Simulation summary

| crystal | space group | method | remark | magnetization M [μB/atom] |
|---|---|---|---|---|
| As1 Cs1 Mn1 | P4/nmm | rVV10 | not the ground state | 0.7 |